Computed values

Q: What does r2SCAN ΔSCF on r2SCAN+rVV10 geometries give for a surface C atom (bonded to 3 H, and to O of the adsorbate; 1.5 Å below the adsorbate-free surface's top heavy atom) beside reacted atomic O (turned into CH3O (with CH3 from the slab, on Si)) on α-cristobalite SiO2(101) with OSiMe3 and OH coverages of 2.4 and 2.4 nm⁻² (adsorbed at an areal density of 0.61/nm²) (remark: its lab check passed, but had no case like this; one of several forms of this termination; other products may be lower)?
A: The carbon 1s ionisation energy referred to the adsorbate-free surface's vacuum level after calibration against a single measured line is 291.44 eV.